DFT results

VWPt₆ (space group No. 187), neutral vanadium-on-platinum antisite defect (site 1 of 2), calculated in a cell of 24 atoms | SG4 | density of states within about 0.4 eV of the Fermi level: 0.885 states/eV per atom
RuRh₂Al₃ (space group No. 123) | AM05 | density of states within about 0.4 eV of the Fermi level: 0.317 states/eV per atom
iron disilicide (space group No. 123), cobalt dopant on a silicon site, substitution level 1/16 | DFT-HSE06 | density of states within about 0.4 eV of the Fermi level: 0.162 states/eV per atom | spin polarisation near the Fermi level: 0.17 % | net spin moment of the cell: 1.196 μB | largest spin moment on one atom: 1.648 μB
TiPdNi₂Ge₂ (space group No. 99), gallium dopant on a germanium site (next to 4 Ni, 4 Pd and 1 Ti), substitution level 1/8 | DFT-r2SCAN | density of states within about 0.4 eV of the Fermi level: 0.685 states/eV per atom | spin polarisation near the Fermi level: -9.45 % | net spin moment of the cell: 5.882 μB | largest spin moment on one atom: 0.731 μB
Zr₃Zn₃N (space group No. 227), gallium dopant on a zinc site (12-fold site), substitution level 1/12 | MGGAC | density of states within about 0.4 eV of the Fermi level: 0.591 states/eV per atom
MgIn₁₂Sn₃ (space group No. 123), neutral magnesium-on-indium antisite defect (site 4 of 5), calculated in a cell of 32 atoms | DFT-PBEsol | density of states within about 0.4 eV of the Fermi level: 0.432 states/eV per atom
Ta₃B₂ (space group No. 127), hafnium dopant on a tantalum site (12-fold site), substitution level 1/24 | DFT-PBEsol (remark: doubtful: the average over energy may be far from the value at the Fermi level itself, and can even change the other way) | density of states within about 0.4 eV of the Fermi level: 0.313 states/eV per atom
Ti₂Mo (space group No. 139), zirconium dopant on a titanium site, substitution level 1/18 | DFT-PBEsol | density of states within about 0.4 eV of the Fermi level: 1.450 states/eV per atom
Nb₄Ni₃PtSi₈ (space group No. 121) | SOGGA | density of states within about 0.4 eV of the Fermi level: 0.543 states/eV per atom | energy of mixing from NbNiSi2 and NbPtSi2 in the P4/nmm structure: -7.250 meV/atom
TaWS₄ (space group No. 59), neutral sulfur vacancy (next to 2 Ta and 1 W), calculated in a cell of 24 atoms | rVV10 | density of states within about 0.4 eV of the Fermi level: 0.417 states/eV per atom
Ca₃Ir₂Ga (space group No. 167) | rev-vdW-DF2 | density of states within about 0.4 eV of the Fermi level: 0.508 states/eV per atom
Hf2NbSe3Te3 (space group P1) | HSE06+D3(BJ) | density of states within about 0.4 eV of the Fermi level: 0.343 states/eV per atom